Simulation summary

r²SCAN run on Cs2PbBr4 [No. 12], -1% (010) biaxial strain finished: lowest optical phonon frequency at Γ (imaginary shown as negative) = 33.35 cm⁻¹, average electronic part of the relative permittivity = 3.380, orientationally averaged refractive index in the long-wavelength limit = 1.838
r²SCAN run on Zr2MgAl [Pmmm], on the lattice of Zr2ZnAl finished: room-temperature resistivity = 34.3 μΩ·cm
GGA-PBEsol run on SrPd2Ge2 [I4/mmm] finished: room-temperature resistivity = 30.3 μΩ·cm
DFT-LDA run on Be2AsN3 [No. 36], at a pressure of 10 GPa finished: calculated bandgap = 3.69 eV
MN12-SX run on NiAg7 [Fm-3m] finished: calculated bandgap = 0.00 eV
WC run on Ta2Nb2VN5 [No. 156] (remark: doubtful: it includes the strain energy of another functional's geometry) finished: E_form = -1.32 eV atom⁻¹
PET-OMat-S (machine-learned potential) run on AgCuCdSnSe4 [No. 82] (remark: without LO-TO splitting) finished: highest phonon wavenumber at q = 0 (without LO–TO splitting) = 209 cm⁻¹
GGA-PBEsol run on RaPdI6 [No. 166] finished: K0 = 20 GPa
GGA-PBEsol run on Ti5Zr [No. 189] finished: E_form = 0.02 eV atom⁻¹
GGA-PBEsol run on dimolybdenum carbide [No. 164] (remark: without LO-TO splitting) finished: highest phonon wavenumber at q = 0 (without LO–TO splitting) = 624 cm⁻¹
r2SCAN+D3(BJ)-ATM run on KReCl6 [No. 148] finished: average volume per atom = 25.3 Å³ per atom
WC run on Ti3Mg2 [R-3m] finished: density of states within about 0.2 eV of the Fermi energy = 1.293 states/eV per atom, spin polarisation near the Fermi level = 0.44 %, maximum site-projected spin moment = 0.743 μB
r²SCAN run on TaSn3S5Te3 [Pm] finished: calculated bandgap = 0.00 eV
DFT-LDA run on Au2In3 [No. 164] (remark: without LO-TO splitting) finished: highest phonon wavenumber at q = 0 (without LO–TO splitting) = 145 cm⁻¹
DFT-LDA run on Hf3ZrCN3 [Pm-3m] finished: density of states within about 0.2 eV of the Fermi energy = 0.281 states/eV per atom
vdW-DF2 run on AuCu [No. 187] finished: ρ0λ within the basal plane = 9.006 10⁻¹⁶ Ω m², ρ × λ parallel to the c axis = 9.445 10⁻¹⁶ Ω m²